DFT results

Q: What does MACE-MPA-0 (machine-learned potential) give for a neutral Zn monovacancy (V_Zn) in tetragonal ZnTe in #119 (-1.2% biaxial (001) strain, 32-atom supercell, Zn-rich conditions)?
A: The formation energy is 1.66 eV.

Task: estimate the PBE+D3(BJ) result for a two-dimensional crystal of trigonal HfO₂ in #164 (layer number N = 1).
Answer: valence band maximum below the vacuum level 7.90 eV

Task: estimate the DFT (PBEsol) result for a Sb-for-Bi substitution (Sb_Bi) in Laves phase CsBi₂ (1 in every 16 substituted) (remark: doubtful).
Answer: density of states N(E) averaged over approximately EF ± 0.4 eV 0.344 states/eV per atom

Q: What does DFT (PBEsol) give for a neutral Sr monovacancy (V_Sr) in monoclinic SrTiGeO₅ in #14 (32-atom supercell, referenced to the pure elements) (remark: doubtful)?
A: The formation energy is 9.98 eV.

Q: What does DFT (PBEsol) give for a La-for-Zr substitution (La_Zr) (site 1 of 2) in orthorhombic Zr₂TiGeO₈ in #47 (x_La = 25%)?
A: The calculated largest energy gap near the Fermi level is 1.740 eV and the calculated energy gap between occupied and unoccupied states is 0.000 eV.

Task: estimate the MACE-MPA-0 (machine-learned potential) result for a (010)-oriented orthorhombic Fe₅Co surface in #65 (film thickness 4.0 Å).
Answer: E_surf 2.26 J/m²

Task: estimate the DFT (PBEsol) result for Te substituting for Cl in Cs2HfCl6 in Fm-3m (1 in 24) (remark: doubtful: it includes the strain energy of another functional's geometry).
Answer: substitution energy 3.69 eV

Task: estimate the DFT (r2SCAN) result for a (010)-oriented orthorhombic GeSe₂ surface in #43 (film thickness 16.1 Å).
Answer: electron affinity χ 4.66 eV

Q: What does HSE06@PBE give for a neutral Ge-on-Si antisite in Ge2SiN4 in I-42d (28-atom cell)?
A: The calculated largest energy gap near the Fermi level is 4.060 eV and the calculated energy gap between occupied and unoccupied states is 4.060 eV.

Task: estimate the DFT (PBE) result for a film, in (0001) orientation, of NbC (slab thickness of about 9 Å).
Answer: E_vac − EF 3.53 eV

Task: estimate the DFT (PBE) result for orthorhombic BaCaTiRuO₆ in #47.
Answer: volume 12.5 Å³ per atom

Task: estimate the DFT (r2SCAN) result for a (110)-oriented zincblende SnGe surface (slab thickness 11.0 Å, H-passivated).
Answer: electron affinity χ 4.01 eV

Task: estimate the PBE+D3(BJ) result for monoclinic In₄Al₂Ga₂S₃Se₅ in #6.
Answer: D_calc 4.600 g/cm^3, mean nearest-neighbor separation 2.462 Å, a 6.626 Å, lattice constant b 3.819 Å, c-axis lattice parameter 16.32 Å and cell angle beta (conventional cell) 90.29 deg

Q: What does DFT (PBEsol) give for a (001)-oriented rutile SnO₂ surface in #136 (film thickness 4.8 Å)?
A: The valence band maximum below the vacuum level is 6.25 eV.
Measurements on SnO2 (P42/mnm) find an ionisation energy of 8.6 eV.

Q: What does PW91 give for a neutral Cs monovacancy (V_Cs) (site 2 of 3) in orthorhombic Cs₅Cl₃Br₂ in #65 (supercell size: 30 atoms) (remark: doubtful: the moment doesn't fit the electron count, so bands are partly filled on this k-mesh)?
A: The M_tot per cell is 0.538 μ_B and the highest spin magnetic moment among all atomic sites is 0.111 μ_B.

Task: estimate the DFT (PBEsol) result for the (001) surface of Cd2P3I in C2/c (3.7 Å film).
Answer: mean nearest-neighbor separation 2.429 Å, film thickness t from the outermost nuclear positions 2.307 Å and separation of the closest pair of atoms 2.196 Å

Q: What does PBE+D3(BJ) give for a two-dimensional crystal of monoclinic BiSbSeTe₂ in #12 (number of layers: 2)?
A: The mh* (harmonic average over directions) is 0.257 m₀.

Task: estimate the DFT (LDA) result for tetragonal Cd₂SO in #123.
Answer: arithmetic mean of the Voigt and Reuss shear moduli 44.04 GPa, modulus of elasticity (Hill average) 117.3 GPa, ν (Hill average) 0.332, longitudinal acoustic velocity (polycrystalline average) 4.934 km/s, polycrystalline shear wave velocity 2.477 km/s and Debye temperature derived from elastic moduli 329.7 K

Task: estimate the DFT (PBEsol) result for monoclinic CaIn₂Si₂ in #3.
Answer: a 4.347 Å, lattice constant b 7.156 Å and c-axis lattice parameter 4.360 Å

Q: What does DFT (PBE) give for cubic HfZr₃N₄ in #221?
A: The D_calc is 8.745 g/cm^3, the mean nearest-neighbor separation is 2.293 Å, the a is 4.587 Å, the mean interatomic distance between hafnium and its 6 nearest neighbouring atoms is 2.293 Å and the mean interatomic distance between zirconium and its 6 nearest neighbouring atoms is 2.293 Å.

Task: estimate the DFT (PBE) result for a (100)-oriented orthorhombic TiAl₂ surface in #65 (film thickness 3.9 Å).
Answer: density of states N(E) averaged over approximately EF ± 0.2 eV 0.808 states/eV per atom

Q: What does DFT (PBE) give for B2 MgAu?
A: The density of states N(E) averaged over approximately EF ± 0.2 eV is 0.272 states/eV per atom and the average Fermi velocity is 13.05 10⁵ m/s.

Q: What does DFT (PBE) give for monoclinic Zr₄PtPd₃Si₂Ge₂ in #6?
A: The D_calc is 8.807 g/cm^3, the mean nearest-neighbor separation is 2.610 Å, the a is 6.704 Å, the lattice constant b is 3.948 Å, the c-axis lattice parameter is 7.699 Å and the cell angle beta (conventional cell) is 90.14 deg.

Q: What does DFT (r2SCAN) give for cubic C in #227?
A: The a is 3.563 Å, the D_calc is 3.527 g/cm^3, the mean nearest-neighbor separation is 1.543 Å and the shortest distance between non-H atoms is 1.543 Å.
Experiment gives it a = 3.567 Å (diamond, bulk) and a density of 3.51 g/cm³ (cubic).